Computed values

At the r2SCAN level, indium(II) oxide (InO) (I4/mmm) (at a temperature of 600 K) shows a lattice thermal conductivity (a) of 11 W/(m K), a lattice thermal conductivity (b) of 11 W/(m K) and a lattice thermal conductivity (c) of 9.0 W/(m K). According to r2SCAN, La2NTeF (I-4m2) has a highest polar longitudinal frequency of 524 cm-1. According to r²SCAN+U, Bi12NiO20 (C2) has a nearest neighbours (Ni–O) of 1.80 Å and a nearest neighbours (Bi–O) of 2.07 Å. According to r²SCAN+rVV10 and r²SCAN, Cu2As4S3Cl2 (P21/m) has an electron Frohlich coupling of 1.18, an electron polaron binding of 25 meV, an electron polaron mass of 1.6 m_e, a hole Frohlich coupling of 2.12, a hole polaron binding of 46 meV and a hole polaron mass of 6.4 m_e. According to r2SCAN, Mg6CdZnO8 (P4/mmm) has a rms displacement at 298 K (O, c) of 0.071 Å and a rms displacement at 298 K (O, perpendicular to c) of 0.072 Å. According to HSE06 + SOC, Cd2Zn2TeSe3 (C2) has a undoped Seebeck coefficient (best conducting, 900 K) of -592 μV/K, a undoped Seebeck coefficient (second, 900 K) of -637 μV/K and a undoped Seebeck coefficient (third, 900 K) of -683 μV/K. According to r2SCAN, minyulite (KAl2(PO4)2(OH)·4H2O) has a refractive indices for light polarised (along a) of 1.556, a refractive indices for light polarised (along b) of 1.563 and a refractive indices for light polarised (along c) of 1.553. Measurements on it find a refractive index of 1.531 (minyulite, at 589 nm, least principal value) and a refractive index of 1.538 (minyulite, at 589 nm, greatest principal value). According to r2SCAN, Ca3SeO6 (R-3) has a mean phonon frequency (Ca) of 243 cm-1, a mean phonon frequency (Se) of 320 cm-1 and a mean phonon frequency (O) of 438 cm-1. According to HSE06 + SOC, valence-band holes in half-Heusler titanium cobalt antimonide has a Seebeck coefficient at 600 K (doping 1e+18 per cm³) of 739 μV/K, a Seebeck coefficient at 600 K (doping 1e+19 per cm³) of 541 μV/K, a Seebeck coefficient at 600 K (doping 1e+20 per cm³) of 345 μV/K and a Seebeck coefficient at 600 K (doping 1e+21 per cm³) of 168 μV/K. According to r²SCAN+rVV10, yttrium sesquitelluride (Y2Te3) (C2/m) (at a temperature of 300 K) has a lattice thermal conductivity of 3.2 W/(m K), an isotopically pure lattice thermal conductivity of 3.3 W/(m K), a lattice thermal conductivity in 100 nm grains of 2.0 W/(m K), a lattice thermal diffusivity of 2.8 mm²/s, an isochoric heat capacity of 1.17 MJ/(m³ K) and a heat capacity weighted anharmonic linewidth percent of frequency of 1.0. According to PBEsol+U, FeN (F-43m) has a highest polar longitudinal frequency of 616 cm-1. According to r²SCAN+rVV10, nickel thiogallate (NiGa2S4) (P-3m1) (at a temperature of 600 K) has a median speed (heat carriers along the best direction) of 2.3 km/s and a median lifetime (heat carriers along the best direction) of 11 ps.